| formula | case | functional | remark | result |
|---|---|---|---|---|
| Pd-doped Σ7 (21-30)[0001] symmetric tilt grain boundary of hcp Ru | substituting for Ru 1.1 Å from the boundary plane, one solute atom per 0.61 nm² | r2SCAN | this method missed its lab check | E_seg vs. substitutional solute in bulk Ru (E_seg < 0: segregation favored) -0.30 eV |
| Re segregated to the coincidence interface between Ru(0001) and O-terminated alpha-quartz SiO₂(0001) | substituting for Ru 0.7 Å from the interface plane, one solute atom per 0.82 nm², matched at 13:4 surface cells, rotated by 13.9°, SiO2 strained by -0.9% and -0.9% | r2SCAN | not checked against measurements; an idealized interface, with no sites tried inside the SiO2 | E_seg vs. substitutional solute in bulk Ru (E_seg < 0: segregation favored) -0.25 eV |
| Al segregated to the coincidence interface between Ru(0001) and N-terminated wurtzite AlN(000-1) | substituting for Ru 1.0 Å from the interface plane, one solute atom per 0.76 nm², matched at 4:3 surface cells, rotated by 30°, AlN strained by 0.5% and 0.5% | r2SCAN | not checked against measurements; an idealized interface, with no sites tried inside the AlN | E_seg vs. substitutional solute in bulk Ru (E_seg < 0: segregation favored) -0.59 eV |
| Al-segregated Ru(0001)/3C-SiC(111) coincidence interface, Si-terminated | substituting for Ru 1.2 Å from the interface plane, one solute atom per 0.76 nm², matched at 4:3 surface cells, rotated by 30°, SiC strained by 1.4% and 1.4% | r2SCAN | not checked against measurements; an idealized interface, with no sites tried inside the SiC | E_seg vs. substitutional solute in bulk Ru (E_seg < 0: segregation favored) -0.23 eV |
| Mg at the coincidence-site-lattice interface Ru(0001)/bcc Ta(110) | one solute atom per 0.76 nm², matched at 6:5 surface cells, rotated by 19.5°, Ta strained by 0.2% and -1.8% | PBEsol | not checked against measurements; an idealized interface, with no sites tried inside the Ta | min E_seg vs. substitutional solute in bulk Ru (E_seg < 0: segregation favored) -0.35 eV |
| Al at the coincidence interface between Ru(0001) and bilayer graphene | substituting on the most open Ru site, one solute atom per 0.82 nm², matched at 13:16 surface cells, rotated by 13.9°, graphene strained by -1% and -1% | r2SCAN+rVV10 | not checked against measurements; an idealized interface, with no sites tried inside the graphene | E_seg vs. substitutional solute in bulk Ru (E_seg < 0: segregation favored) -0.91 eV |
| Sn at the coincidence-lattice interface of Ru(0001) on Ti(0001) | substituting on the most compressed Ru site, one solute atom per 1.01 nm², matched at 16:13 surface cells, rotated by 13.9°, Ti strained by 2.2% and 2.2% | r2SCAN | not checked against measurements; an idealized interface, with no sites tried inside the Ti | E_seg vs. substitutional solute in bulk Ru (E_seg < 0: segregation favored) -0.02 eV |